| Formula | Symmetry | Case | Method | Result |
|---|---|---|---|---|
| IrIn₂BiO₈ | No. 65 | +0.8% biaxial strain in the (001) plane | DFT (r2SCAN) | longest distance from In to its first shell of neighbours 2.208 Å; strain normal to the (001) plane -0.506 % |
| In2Al2PAs3 | Cmmm | - | DFT (r2SCAN) | longest distance from In to its first shell of neighbours 2.753 Å |
| K₄InBrCl₄ | No. 8 | -2.4% biaxial strain in the (001) plane | DFT (r2SCAN) | longest distance from In to its first shell of neighbours 3.271 Å; strain normal to the (001) plane 1.927 % |
| Ta₇In | No. 65 | at 9 GPa | DFT (r2SCAN) | longest distance from In to its first shell of neighbours 3.353 Å; change in volume -4.395 % |